DFT results

moissanite-6H (silicon carbide), initial structure: P63mc, variant 2 by HSE06 hybrid DFT → calculated minimum direct band gap 4.157 eV [lab value: SiC (cubic, F-43m): smallest direct gap 6.0 eV (300 K)]